Computed values

Within HSE06 hybrid DFT, ZrCl3 [P63/mcm] is found to have a site-resolved spin magnetic moment of Zr of 0.26 μ_B.